Simulation summary

defect complex of an oxygen vacancy and an added nitrogen atom near the a-SiO₂/a-InGaZnO₄ heterointerface (model 2), 6.6 Å from interface 1 on the amorphous InGaZnO₄ side
functional: HSE06
remark: one site in one model; the glass itself may hold the carrier; the passivant doesn't stay bonded at the defect; the defect moves or rebonds away from this site; includes a wider rearrangement of the stack; an unsure charge correction; this method missed its lab check
trap energy E_T − E_V for the +5/+4 transition, with respect to the a-InGaZnO₄ valence band: 0.92 eV